DFT results

When orthorhombic F4 K1 Na1 Nb2 O4 [Pnma] is calculated with r2SCANh, the computed minimum direct band gap is 3.97 eV and the density is 3.77 g/cm3. We ran rev-vdW-DF2 on orthorhombic Ba3 Bi1 C4 F3 O12 Rb4 Se1 [Pmm2] and found that its enthalpy of formation is -2.19 eV atom⁻¹. We ran GW (G0W0 from r2SCAN) on orthorhombic Al1 Mg1 P3 Si1 [C222₁] and found that its computed energy gap is 2.44 eV. We ran Boltzmann equation in r2SCAN+U on CaNpO4 [Cmmm] (temperature: 300) (remark: without scattering by spins) and found that its orientation-averaged phonon thermal conductivity at T = 300 K from r²SCAN+U Boltzmann transport calculations is 9.66 W/(m·K) and its lattice thermal conductivity along the least conductive direction at 300 K (r2SCAN+U) is 5.95 W/(m·K).